First-principles data

α-cristobalite SiO2(101) with 4.9 single silanols per nm², band of the Si-O stretch of OH bonded to Si (mixed with the bend of OH bonded to Si; motion of the slab's own bonds; the lower in wavenumber of 2 such; one mode per cell) at the reacting site before the step Ga-O-H* + HfCl4 → Ga-O-HfCl3* + HCl (earlier: GaMe3 binds at O-H and loses Me as CH4, then H2O replaces the grafted group's Me with OH, releasing CH4 (twice)), 1.6 nm² cell
functional: DFT-PBEsol
remark: not checked against measurements; another conformer than in r2SCAN+rVV10; rough, from few k-points
IR intensity per cell summed over both in-plane directions: 250 km/mol

baddeleyite (zirconium dioxide), N interstitial defect, net spin moment: 1 μB for charge +4, 0 μB for charge +3, metastable defect configuration for charge +3
functional: DFT-r2SCAN
remark: one charge is never the lowest (negative U); this method missed its lab check
transition level (4+/3+) above Ev: 0.04 eV
transition level (4+/3+) below Ec: 4.12 eV

cubic indium(III) oxide, C-for-O substitution, charge +3, spin 1/2, about C1 symmetry, nucleus: In with 5 O at 2.04 to 2.33 Å, 3.8 Å from the atom with the most spin
functional: DFT-HSE06
remark: this charge is never the stable one; the isotropic part lacks core polarization
¹¹⁵In hyperfine A-tensor eigenvalue with the smallest absolute value: 179 MHz
A(¹¹⁵In) principal value (second largest in magnitude): 179 MHz
¹¹⁵In HFC tensor principal value of greatest magnitude: 195 MHz

gas-phase formation of BBr2OC(CH3)(O) and HBr from BBr3 and CH3C(O)OH by protonolysis
functional: ωB97X-D3(BJ)
activation entropy ΔS‡ at 298 K and 1 bar for the singlet pathway from isolated reactants: -171.8 J/(mol K)
ΔE_ZPE (singlet TS minus separated reactants): -8.8 kJ mol⁻¹

Mo(110) with no preadsorbed species, band of the up-and-down vibration of H bonded to three Mo (mixed with the in-plane vibration of H bonded to three Mo; one mode per cell) at the reacting site after the step Me* → CH2* + H* (earlier: Me is adsorbed alone), cell area 1.1 nm²
functional: r²SCAN+rVV10
remark: not checked against measurements; the product may have lower forms
IR intensity per cell with the field normal to the surface: 1.1 km/mol

a-In-Zn-O (cation ratio In:Zn = 1:2), O atom (bonded to 2 In and 2 Zn; 3.12 Å from the defect) at interstitial H (charge +1; as a hydroxyl; nearest metals Zn at 2.4 Å, Zn at 2.5 Å, Zn at 2.5 Å, In at 2.6 Å and Zn at 2.6 Å)
functional: LAK on r²SCAN geometries
remark: such values missed their lab check; a learned potential made the glass
C_Q (e²qQ/h) of ¹⁷O: 1.60 MHz

Ni2Al3 (P-3m1), interstitial F, under 1 bar of F2, if no compound forms
functional: DFT-r2SCAN
remark: not checked against measurements; beyond the dilute limit, so only a formal value
log10 of the fluorine solubility (atoms per host atom) at 100 °C: 30.9
log10 of the fluorine solubility (atoms per host atom) at 400 °C: 15.4
log10 of the fluorine solubility (atoms per host atom) at 800 °C: 8.3

amorphous InGaZnO4, O atom (bonded to 1 In and 2 Ga; 2.45 Å from the defect) at an O vacancy with one H 3.4 Å away (charge -1; as H on metal; the missing O was bonded to 3 In and 1 Ga; the metals nearest to the vacant site are Ga at 1.5 Å, Zn at 1.9 Å, Ga at 2.2 Å, Zn at 3.2 Å and Ga at 3.3 Å)
functional: DFT-r2SCAN
remark: not checked against measurements; a learned potential made the glass; metals trap two of the electrons, and in HSE06 such forms are almost never as stable as charge +1; without the cell's charged background, about 0.2 eV higher per unit of positive charge; with the core hole its sign may differ
O 1s binding energy shift without final-state effects, relative to the O average in the defect-free film: 0.52 eV
initial-state contribution to the O 1s binding energy shift, referenced to the same atom with no defect present: 0.09 eV

Zn_Hf near the a-HfO2/a-In3GaZn2O8 interface, 0.9 Å into amorphous HfO2 from interface 2, site bonded to 8 O, EF at the VBM of amorphous In3GaZn2O8, vs hcp Zn and hcp Hf
functional: HISS
remark: one site in one model; includes a wider rearrangement of the stack; not converged with the cell's size; a hybrid's energy for a metal is a doubtful reference; not checked against measurements
formation energy of the +2 charge state: 6.84 eV

gas-phase dissociation TeCl(NHtBu)⁺ → Te(NHtBu)⁺ + Cl
functional: ωB97M-V//ωB97X-D3(BJ)
remark: not checked against measurements; a ground state's spin is unsure; spin-contaminated; the ion is at best metastable
dissociation energy at 0 K: 2.45 eV

Ru(10-10) with 1.1 F per nm² on its terrace, etch step *RuF4 + *F → RuF5(g) (the Ru is an adatom, and takes F from the terrace), 0.92 nm² cell
functional: r²SCAN+rVV10
remark: not checked against measurements; its electronic state is in doubt; other bonds change too; r2SCAN+rVV10's magnetism here may be an artefact
transition-state energy relative to the initial state of the path: 1.07 eV
Ea,rev (from the adsorbed products): 0.95 eV

LaF3(0001), reaction La(OH)3* → La vacancy + La(OH)3(g) at a top La atom (originally bonded to 9 F), 1.33 nm² cell
functional: rev-vdW-DF2//r²SCAN+rVV10
remark: not checked against measurements
E_des(etch product): 5.58 eV

ZrSiO4 (I41/amd), F on O's site next to P on Si's site, charge -1, spin 1/2, about C1 symmetry, nucleus: F with 2 Zr at 2.10 to 2.18 Å, 3 O at 2.32 to 2.40 Å and 1 P at 2.40 Å, part of the defect, 2.18 Å from the atom with the most spin
functional: DFT-HSE06
remark: this charge is never the stable one
local spin population from Voronoi analysis: 0.059 electrons
spin-up minus spin-down p occupation in the atom's PAW sphere: 0.009 electrons

tungsten carbide (P-6m2), WC prototype, tensile loading in the [2-1-10] direction at a fixed negative pressure of magnitude 2 GPa, other stresses relaxed, stress and strain referenced to the hydrostatic state
functional: DFT-r2SCAN
tensile Cauchy stress σ at a strain of 30%: 66.1 GPa

a-Al2SiO5, reaction Al-O + HCl → Al-Cl + H-O of one molecule with one Al-O bond, single representative site, r(Al–O) = 1.75 Å, 4 O on the attacked Al, 1 Si + 2 Al on the leaving O, angles to the bond 116°/150°
functional: rev-vdW-DF2 on r²SCAN+rVV10 geometries
remark: not checked against measurements; a learned potential made the glass; the search is unsure in glasses with a metal
ΔE(free molecule + empty glass → pre-reaction complex): 3.52 eV

amorphous In-Ga-Zn oxide (In:Ga:Zn = 1:3:6), In atom (bonded to 6 O; 2.67 Å from the defect) at an O vacancy holding two H (charge +2; as one H on metal and a hydroxyl; the missing O was bonded to 2 Ga and 1 Zn; nearest metals Ga at 1.8 Å, Ga at 1.9 Å, Zn at 2.6 Å, Zn at 3.2 Å and Ga at 3.4 Å)
functional: HSE06 on r²SCAN geometries
remark: such values missed their lab check, which had only other elements; a learned potential made the glass
¹¹⁵In quadrupolar coupling constant C_Q: -255 MHz

monoclinic hafnia (P21/c), Mg–In defect pair (Mg_Hf–In_Hf), defect charge of -1
functional: DFT-r2SCAN
remark: such values missed their lab check
ΔEB(O 1s) w.r.t. perfect bulk (initial-state approx., 1 atom, 1.3 Å from defect center): -0.60 eV
ΔEB(O 1s) w.r.t. perfect bulk (initial-state approx., 1 atom, 1.8 Å from defect center): 1.79 eV
ΔEB(O 1s) w.r.t. perfect bulk (initial-state approx., 1 atom, 2.4 Å from defect center): -0.30 eV
ΔEB(O 1s) w.r.t. perfect bulk (initial-state approx., 1 atom, 2.7 Å from defect center): -0.65 eV
ΔEB(O 1s) w.r.t. perfect bulk (initial-state approx., 1 atom, 2.9 Å from defect center): -0.31 eV
initial-state O 1s BE shift vs. pristine bulk (one atom at 3.0 Å from the defect center, lower-valued of 2 distinct environments there): -0.58 eV

amorphous multicomponent oxide with In, Ga and Zn cations in a mole ratio of 10:1:1, O atom (of a hydroxyl; neighbours In at 2.15 Å (which has 5 O), In at 2.16 Å (5 O), In at 2.33 Å (6 O); H at 0.968 Å; 0.97 Å from the defect) at interstitial H (charge +1; as a hydroxyl; nearest metals In at 2.7 Å, In at 2.7 Å, In at 2.9 Å, Zn at 3.1 Å and In at 3.1 Å), broadened by 1 eV, energy scale aligned to the experimental peak of ZnO
functional: LAK with a full core hole on r²SCAN geometries
remark: not checked against measurements; a learned potential made the glass
absolute height of the 1st of 3 peaks in the oxygen K-edge absorption spectrum: 1.65 Mb
O K-edge XAS peak cross-section (peak 2 of 3): 0.70 Mb
oxygen K-edge X-ray absorption cross section at peak 3 of 3: 0.71 Mb

otherwise H-passivated 4H-SiC (11-20) surface, reaction SiCl2(g) + CH3* → CH2(SiHCl2)* (insertion in a surface bond) at a surface Si atom, H* on a neighboring C, 1.07 nm² periodic cell
functional: RPBE//r²SCAN+rVV10
remark: not checked against measurements; a higher saddle may lie on the way
activation energy from the adsorbed state: 1.97 eV
E(TS) − E(separated reactants): 2.03 eV
reverse barrier: 3.05 eV
effective activation barrier E_eff (maximum height of any state above any preceding state): 2.03 eV

SnO2 (P42/mnm), rutile-type structure, in tension along [001], other stresses relaxed
functional: DFT-r2SCAN
remark: past the first instability in r2SCAN
strain perpendicular to both the pulling direction and [100] at 22.5% axial extension: -6.3 %
strain perpendicular to both the pulling direction and [100] at 25% axial extension: -6.7 %
strain perpendicular to both the pulling direction and [100] at 27.5% axial extension: -7.2 %
strain perpendicular to both the pulling direction and [100] at 30% axial extension: -7.6 %
strain perpendicular to both the pulling direction and [100] at 32.5% axial extension: -8.0 %
strain perpendicular to both the pulling direction and [100] at 35% axial extension: -8.3 %

In on Al's site near the interface of Al2O3 on As-terminated In0.5Ga0.5As(001), 5.1 Å into the amorphous Al2O3 from interface 1, the upper As-terminated (001) face of In0.5Ga0.5As against Al2O3, at a site bonded to 5 O
functional: DFT-HSE06
remark: one site in one model; a metastable level; includes a wider rearrangement of the stack; not converged with the cell's size; this method missed its lab check; includes rebonding
mass-weighted atomic displacement on charge capture or emission, ΔQ (-1/-2): 8.8 amu^½ Å

the third transition state in the aqueous cleavage of the In-O bond of In(OH)2(H2O)-OSi(OH)3 (a cluster model of a silicate of In) by F⁻, 3 further explicit waters, etchant at 1 mol/L, a path on which the metal first binds the new group; at this point: In-O breaks
functional: ωB97M-V/SMD//B3LYP-D4
Wiberg bond order (WBO) of the indium–oxygen bond to the leaving group: 0.13

Si32C16O48H32 model of organosilicate glass (SiCOH) in which one bridge in four is CH2, one NH3 molecule, at one cell's bottleneck, in a ring of 10 Si, 3 C and 7 O atoms, centred 2.07 Å from the nearest atom of the undisturbed glass, closest contact H to O 1.94 Å, at the transition state
functional: r²SCAN+rVV10
remark: the glass is a bond-switching model
molecular Bader charge: 0.02 e
largest bond distance within the molecule: 1.017 angstrom
Δr_max of the host atoms: 0.94 angstrom
host strain energy: 0.49 eV

gas-phase protolysis Pt(MeCp)(CH3)3 + CH3SH → Pt(CH3S)(CH3)3 + MeCpH, MeCpH: 1-methylcyclopentadiene
functional: ωB97M-V//ωB97X-D3(BJ)
remark: this method missed its lab check on transition metals' reaction enthalpies
enthalpy of reaction at 298 K: 90.2 kJ mol⁻¹
Gibbs free energy of the products relative to the reactants at 100 °C and 1 bar: 81.5 kJ mol⁻¹
Gibbs free energy of the products relative to the reactants at 200 °C and 1 bar: 79.1 kJ mol⁻¹
Gibbs free energy of the products relative to the reactants at 300 °C and 1 bar: 76.8 kJ mol⁻¹
Gibbs free energy of the products relative to the reactants at 400 °C and 1 bar: 74.5 kJ mol⁻¹